Calculated properties

Calculations on cleavage through a sheet of Sb on Si sites in the (111) plane of cobalt disilicide [Fm-3m, cubic] (fluorite (C1) structure, 2.05 Sb atoms/nm², i.e. 1 per 4 primitive cells of the cleavage plane, no net charge in the cell, fracture between atomic planes separated by 1.53 Å, both surfaces terminated by Si) with RPBE on rescaled r2SCAN geometries (remark: not checked against measurements) yield a change in relaxed cleavage energy per antimony atom (energy of segregation from the crystal to the cleaved surface, negative means embrittlement) of -2.19 eV, a relative change in relaxed work of separation with respect to the pure crystal of -26.6 % and a relaxed work of separation W<sub>sep</sub> (both surfaces combined) of 1.927 J/m².